Cd14GeTe16 in P-42m, interstitial Ag / r²SCAN+rVV10 / ΔV_rel(Ag_i) 17.6 Å3 / Ag-induced change in net cell magnetic moment (one atom added) 0.00 μ_B